Calculated properties

Compound; Space group; Case; Functional; Remark; Result
CoPd2Al3; P4/mmm; (110) surface, 6.2 Å film; HSE06; -; "electronic density of states near the Fermi level (within about 0.2 eV) 0.304 states/eV per atom; spin polarisation near the Fermi level -8.54 %; largest on-site spin moment 1.637 Bohr magnetons"
trigonal Li₂RuBr₆; #162; sheet, N = 2 layers; HSE06+D3(BJ); -; valence band maximum below the vacuum level 7.35 eV
tetragonal ScHfIr₂; #123; (1 1 0) slab, film thickness 8.8 Å; PBEsol; -; WF 4.29 eV
TaIr2Ga; -; (100) film, about 8 Å thick ({110} on the underlying tetragonal axes), with In for the outermost Ga; HLE17; doubtful; electronic density of states near the Fermi level (within about 0.2 eV) 0.662 states/eV per atom
hexagonal SrPd₆Si₄; #187; Ag(Pd) defect (12-fold site), 1 out of 18; HSE06; doubtful: it includes the strain energy of another functional's geometry; substitution energy 1.74 eV
tetragonal SrZnSb₂; #129; -; PBEsol; doubtful; electronic density of states near the Fermi level (within about 0.4 eV) 0.184 states/eV per atom
ZrCoGe; Pnma; (001) surface, 3.6 Å film; r²SCAN; -; electronic density of states near the Fermi level (within about 0.2 eV) 1.017 states/eV per atom
BiIn3Te6; P21/m; -; HSE06+D3(BJ); -; theoretical electronic band gap 0.25 eV
hexagonal Mn₃N; #187; (112̄0) slab, film thickness 3.8 Å; PBEsol; doubtful; "electronic density of states near the Fermi level (within about 0.2 eV) 0.942 states/eV per atom; spin polarisation near the Fermi level 29.75 %; largest on-site spin moment 3.453 Bohr magnetons"
tetragonal MgLa₂; #123; -; HSE06; -; theoretical electronic band gap 0.00 eV
tetragonal LaRh₂GaGe; #107; Si(Ga) defect, 1 out of 5; PBEsol; -; substitution energy -0.78 eV
hexagonal ScInS₂; #194; -; HSE06; -; theoretical electronic band gap 0.94 eV
tetragonal BaCuCrAs₂; #119; neutral Cr(Cu) defect, periodic cell with 25 atoms; r²SCAN; -; "electronic density of states near the Fermi level (within about 0.4 eV) 0.397 states/eV per atom; spin polarisation near the Fermi level 96.82 %; net spin magnetization integrated over the cell 20 Bohr magnetons; largest on-site spin moment 3.376 Bohr magnetons"
Co4CuGa5; P4/mmm; (110) surface, 4.0 Å film; r2SCAN+rVV10; doubtful: it includes the strain energy of another functional's geometry; specific surface energy 1.53 J m-2
hexagonal TiO; #189; Nb(Ti) defect (3-fold site), 1 out of 18; r²SCAN; doubtful: the average over energy may be far from the value at the Fermi level itself, and can even change the other way; electronic density of states near the Fermi level (within about 0.4 eV) 0.357 states/eV per atom
tetragonal MgLaPd₂Al; #129; -; HISS; -; theoretical electronic band gap 0.00 eV
hexagonal CuTiGe; #186; -; PET-OMAD-S (machine-learned potential); -; heat of formation -0.47 eV per atom
orthorhombic CoAsO₄; #30; -; evGW0@PBEsol; -; "theoretical max. energy gap near EF 1.827 eV; theoretical energy of the lowest unoccupied state relative to the highest occupied state 1.827 eV"
delafossite CuAlO₂; #166; In(Cu) defect, 1 out of 7; r²SCAN; -; "theoretical max. energy gap near EF 1.006 eV; theoretical energy of the lowest unoccupied state relative to the highest occupied state 1.006 eV"
triclinic Hf₂Ta₅MoC₆; #1; neutral V(Ta) defect (site 4 of 5), 28-atom supercell, elemental reference states; r²SCAN; -; E_form 5.13 eV
orthorhombic La₂Pd₂Si₃Ge; #38; -; PET-OMat-S (machine-learned potential); -; bulk elastic modulus 97 GPa
tetragonal VRh; #123; Co(Rh) defect, 1 out of 16; HSE12s; doubtful: the cells may differ in a second way, such as a distortion that only some of them made, so their differences needn't come from the stated change; electronic density of states near the Fermi level (within about 0.4 eV) 0.578 states/eV per atom
monoclinic Au₂CuSn₃; #12; (1 0 0) slab, film thickness 19.5 Å; r²SCAN; -; WF 4.61 eV
tetragonal Rh₄Pt; #87; (0 0 1) slab, film thickness 7.6 Å; r²SCAN; -; specific surface energy 2.56 J m-2